DFT results

Crystal, Symmetry, Functional, Lowest zone-centre optic mode frequency (negative when imaginary) [cm^-1]
As1 Cu1 S1, No. 164, LDA, 52.75